| Formula | Symmetry | Case | Functional | D(E) averaged from about 0.4 eV below to about 0.4 eV above EF [states/eV per atom] |
|---|---|---|---|---|
| TiCoNiCu | No. 216 | Pt on the Ni site, 1/8 substitution | HSEsol | 0.327 |